the gas-phase dissociative ionization e⁻ + Rh(EtCp)(CO) → Rh(CO) + EtCp⁺ + 2 e⁻ by PBE0-D3(BJ)//ωB97X-D3(BJ) (remark: not checked against measurements; a ground state's spin is unsure) → thermochemical threshold energy at 0 K 10.75 eV
electron-impact fragmentation of NiI(NH2) gas into the positive ion NiI⁺ and the negative ion NH2⁻ by PBE0-D3(BJ)//ωB97X-D3(BJ) (remark: not checked against measurements; a ground state's spin is unsure) → thermochemical threshold energy at 0 K 10.80 eV
dissociative electron ionisation of an isolated SiClBr2I molecule into SiClBrI⁺, atomic bromine and 2 outgoing electrons by B2GP-PLYP-D3(BJ)//ωB97X-D3(BJ) (remark: not checked against measurements) → thermochemical threshold energy at 0 K 11.18 eV
the gas-phase dissociative ionization e⁻ + HfCl3(OAc) → HfCl2(OAc)⁺ + Cl + 2 e⁻ by B2GP-PLYP-D3(BJ)//ωB97X-D3(BJ) (remark: not checked against measurements) → thermochemical threshold energy at 0 K 11.55 eV
gas-phase dissociative electron attachment e⁻ + ZrMeF → ZrF⁻ + CH3 by r²SCAN-D4//ωB97X-D3(BJ) (remark: not checked against measurements; a ground state's spin is unsure) → thermochemical threshold energy at 0 K 2.12 eV
the gas-phase ion-pair formation e⁻ + Ta(NEt)Cl3 → TaCl3⁻ + NEt⁺ (rearranged) + e⁻ by B2GP-PLYP-D3(BJ)//ωB97X-D3(BJ) (remark: not checked against measurements; a ground state's spin is unsure) → thermochemical threshold energy at 0 K 12.15 eV
gas-phase dissociative electron attachment e⁻ + SiMe3(OCH2CF3) → SiMe3 + OCH2CF3⁻ by r²SCAN-D4//ωB97X-D3(BJ) (remark: not checked against measurements) → thermochemical threshold energy at 0 K 2.46 eV
gas-phase ion-pair formation e⁻ + Sb(vinyl) → Sb⁻ + C2H3⁺ + e⁻ by CCSD(T)//ωB97X-D3(BJ) (remark: not checked against measurements) → thermochemical threshold energy at 0 K 10.02 eV